Simulation summary

Ag2 Ba1 Mg1 Zn1 (Imm2) by r²SCAN -> unscreened Drude ħω_p 4.69 eV, unscreened plasma energy (minimum over polarisation directions) 4.47 eV, lowest volume plasmon energy E_p 8.26 eV, quasi-static Q_LSPR (−ε_1/ε_2) at 633 nm 1.1, solar absorptivity of the opaque material 26 %, VLT (10 nm film) 38 %
Ca2 Ga2 Ir1 (C2/m) by r²SCAN -> minimum iridium–gallium bond distance d_min 2.48 Å, minimum calcium–gallium bond distance d_min 3.03 Å, minimum calcium–iridium bond distance d_min 3.12 Å
Ca4 Pd1 Sn8 (Pmm2) by r²SCAN -> absorption cross section per unit volume of a small sphere in water from 400 to 700 nm 24 μm²/μm³, absorption cross section per unit volume of a small sphere in water from 700 to 1350 nm 3.4 μm²/μm³
Pt2 Sr1 Ti2 (I4/mmm) by r²SCAN (remark: metallic, and in good metals electrons carry most of the heat) -> electronic part of the thermal conductivity at 300 K derived from the electrical resistivity via the W–F law 31 W/mK, Pugh ratio (K/G) 2.51, P-wave velocity V_P 4.29 km s⁻¹, transverse sound velocity 2.19 km s⁻¹, average elastic wave velocity v_m 2.45 km s⁻¹, θ_Debye 265 K, minimum lattice contribution to the thermal conductivity 0.64 W/mK